Formula; System; Method; Remark; Result
Ti(CH3)Cl3/SiCl4/H2 thermal ALD of TiSi2 on Si/Ti-terminated C54-TiSi2(131) (a < b < c axes); doses: 10 Pa for 2 s then 100 Pa for 10 s then 100 Pa for 10 s, with 5 s purges; a mean-field microkinetic model on r2SCAN+rVV10//rev-vdW-DF2 (worse than guessing on published processes); "this model missed its lab check; growth from the precursor alone may be false; the model has no sink for the precursor's carbon, so any that stays limits growth; saturation is unsure, as dense layers rebuild the surface; no growth of TiSi2, with solid SiC favoured; that may be false, as this functional puts deposition too far uphill; the outcome rests on a by-product's vapour pressure, which is very unsure"; "net Si growth per cycle at 200 °C -0.0086 atoms/nm²; net Ti growth per cycle at 200 °C 0.00 atoms/nm²"
thermal ALD of ZrSi2 on ZrSi2(021) with Si termination (lattice axes c < a < b), ZrF4 then SiHCl3 then H2; doses: 10 Pa for 2 s then 100 Pa for 10 s then 100 Pa for 10 s, with 5 s purges; a mean-field microkinetic model on optB88-vdW//rev-vdW-DF2 (worse than guessing on published processes); "this model missed its lab check; some by-products' volatility is assumed; saturation is unsure, as dense layers rebuild the surface; no growth of ZrSi2, with solid ZrCl3 favoured; that may be false, as this functional puts deposition too far uphill"; "net Si growth per cycle at 100 °C 0.00 atoms/nm²; net Zr growth per cycle at 100 °C 0.00 atoms/nm²; net Si growth per cycle at 200 °C -0.052 atoms/nm²; net Zr growth per cycle at 200 °C 0.00 atoms/nm²"